Computed values

orthorhombic LaTiO3 in Pnma, (100) surface, 8.4 Å film / HSE / computed VBM–CBM gap: 0.0 eV [expt.: bulk LaTiO3 (orthorhombic perovskite, Pnma): band gap = 0.2 eV (Mott gap)]